Computed values

Crystal, Symmetry, Case, Method, Result
HgNa2SiS4, I-42m, -1.5% [110] uniaxial strain, GGA-PBEsol, E(ε) − E(0) 1.053 meV/atom; uniaxial stress (tension positive) -0.941 GPa
PdBaO3, P6_3mc, -2.4% [11-20] uniaxial strain, PET-OMat-S (machine-learned potential), E(ε) − E(0) 2.749 meV/atom; uniaxial stress (tension positive) -2.392 GPa
AgSr2LiO4, P4/mmm, -3% [001] uniaxial strain, r²SCAN, E(ε) − E(0) 6.526 meV/atom; uniaxial stress (tension positive) -5.100 GPa
In2Ga2BAs5, I-4m2, "+4.5% uniaxial strain along [110], other dimensions held", r²SCAN, E(ε) − E(0) 14.92 meV/atom; uniaxial stress (tension positive) 4.539 GPa
ordered Mo0.25W0.75O3, Pm, "+1.6% (001) biaxial strain, out-of-plane dimension fixed", PET-MAD-S 1.6 (machine-learned potential), E(ε) − E(0) 7.229 meV/atom; half-trace of the in-plane stress tensor (compression negative) 4.982 GPa
NaO2Cl, C2/c, +0.5% uniaxial strain along [001], r2SCAN+D3(BJ), E(ε) − E(0) 0.063 meV/atom; uniaxial stress (tension positive) 0.284 GPa
TiCsO6I, P312, (0001)-plane biaxial strain: -2%, r²SCAN, E(ε) − E(0) 9.574 meV/atom; half-trace of the in-plane stress tensor (compression negative) -4.456 GPa
kesterite Cu2ZnSnSe4, I-4, "+1% biaxial strain in the (100) plane, other dimensions held", r2SCAN+rVV10, E(ε) − E(0) 2.017 meV/atom; half-trace of the in-plane stress tensor (compression negative) 1.389 GPa
33R-SiC, -, "+1% (11-20) biaxial strain, out-of-plane dimension fixed", Tersoff (force field), E(ε) − E(0) 3.677 meV/atom; half-trace of the in-plane stress tensor (compression negative) 5.885 GPa
HgNa2O2, I4/mmm, "uniaxial ε_[100] = -1.5%, ε⊥ = 0", GGA-PBEsol, E(ε) − E(0) 1.055 meV/atom; uniaxial stress (tension positive) -1.203 GPa
Cu2CaSiS4, I-42m, "uniaxial ε_[100] = +1.6%, ε⊥ = 0", SevenNet-l3i5 (machine-learned potential), E(ε) − E(0) 1.530 meV/atom; uniaxial stress (tension positive) 1.531 GPa
SnMg4Se2Te3, R3m, (0001)-plane biaxial strain: -2%, r²SCAN, E(ε) − E(0) 6.692 meV/atom; half-trace of the in-plane stress tensor (compression negative) -2.182 GPa
AgTiZr, I4mm, "uniaxial ε_[100] = +2%, ε⊥ = 0", EAM (force field), E(ε) − E(0) 3.549 meV/atom; uniaxial stress (tension positive) 2.825 GPa
Ni3CoSi8, Pm-3m, -0.75% [110] uniaxial strain, MACE-MPA-0 (machine-learned potential), E(ε) − E(0) 0.399 meV/atom; uniaxial stress (tension positive) -1.287 GPa
BaAsF, Cmcm, (001)-plane biaxial strain: -2%, SG4, E(ε) − E(0) 6.818 meV/atom; half-trace of the in-plane stress tensor (compression negative) -2.239 GPa
zinc-blende BP, F-43m, +3% [001]/[110] shear strain, GFN1-xTB (tight binding), E(ε) − E(0) 5.332 meV/atom; stress in shear 4.763 GPa
GeTe2, Pbcn, +4.5% [100]/[001] shear strain, r²SCAN, E(ε) − E(0) 4.762 meV/atom; stress in shear 1.102 GPa
Si3GeSn2, P3m1, "-2.25% (0001) biaxial strain, out-of-plane dimension fixed", MACE-MPA-0 (machine-learned potential), E(ε) − E(0) 13.27 meV/atom; half-trace of the in-plane stress tensor (compression negative) -3.891 GPa
thortveitite (Sc2Si2O7), -, (100)-plane biaxial strain: +1.5%, rigid-ion Morse (force field), E(ε) − E(0) 4.998 meV/atom; half-trace of the in-plane stress tensor (compression negative) 4.523 GPa
Sc2PBi, P6_3/mmc, "+1.5% (11-20) biaxial strain, out-of-plane dimension fixed", PET-OMAD-S (machine-learned potential), E(ε) − E(0) 5.431 meV/atom; half-trace of the in-plane stress tensor (compression negative) 2.584 GPa
InAuTe2, P1, "+1.6% (001) biaxial strain, out-of-plane dimension fixed", r²SCAN, E(ε) − E(0) 3.075 meV/atom; half-trace of the in-plane stress tensor (compression negative) 0.905 GPa
KAcSe2, R-3m, (0001)-plane biaxial strain: -3%, r²SCAN, E(ε) − E(0) 14.78 meV/atom; half-trace of the in-plane stress tensor (compression negative) -2.338 GPa
w-BN, -, (11-20)-plane biaxial strain: +0.5%, PET-OMat-S (machine-learned potential), E(ε) − E(0) 0.950 meV/atom; half-trace of the in-plane stress tensor (compression negative) 4.902 GPa
RhAg2RbF6, R-3, "+1.6% (11-20) biaxial strain, out-of-plane dimension fixed", WC, E(ε) − E(0) 2.269 meV/atom; half-trace of the in-plane stress tensor (compression negative) 1.305 GPa